DFT results

r2SCAN gives TiCo₆Ga₅ (space group Cmmm, orthorhombic) an elastic shear modulus of 95 GPa and an E-modulus of 243 GPa.
r2SCAN predicts that cesium magnesium fluoride (CsMgF₃) (space group Pm3̄m, cubic) has an elastic shear modulus of 43 GPa and an E-modulus of 107 GPa.
r2SCAN predicts that sodium disilicate (Na₂Si₂O₅) (space group Pbcn, orthorhombic) has an elastic shear modulus of 36 GPa and an E-modulus of 92 GPa. In experiments on Na2Si2O5 (amorphous), the shear modulus is 22.9 GPa and the Young's modulus is 60.3 GPa.
r2SCAN gives ZnBe2V2O8 (space group P-3) an elastic shear modulus of 48 GPa and an E-modulus of 129 GPa.